formula	system	method	remark	isotropic part of the 29Si hyperfine tensor at the atom with the largest spin, charge state 0 [MHz]
a Si dangling bond (backed by three Si) with added O near the interface of nitrided SiO2 on Si(001)	1.4 Å into the Si from interface 1	HSE	one site in one model; the passivant also bonds to other atoms; the defect moves or rebonds away from this site; this method missed its lab check	-440.0